crystal, space group, system, theory, theoretical band gap Eg [eV], measured
ordered Ta0.4Nb0.6N, C2/m, -, TPSS, 0.00, -
K2GeBr6, P2_1/c, -, LAK, 1.61, -
ordered Ta0.5Nb0.5Co3, P4/mmm, under biaxial strain of +1.6% in the (001) plane, LDA, 0.00, -
Ag2Co3, R-3m, -, r²SCAN, 0.00, -
Ga2AlAsSb2, P3m1, -, HSEsol, 0.83, -
α-quartz SiO2, P3_221, under biaxial strain of -1% in the (0001) plane, HSE06@PBE, 7.85, "unstrained SiO2 (quartz, P3121): band gap 9.0 eV (approximate)"
ordered WSe1.75Te0.25, P3m1, under biaxial strain of -2.4% in the (0001) plane, HSE06@PBE, 1.17, -
RbNbCl6, -, two-dimensional crystal, HSE06@PBE, 3.80, -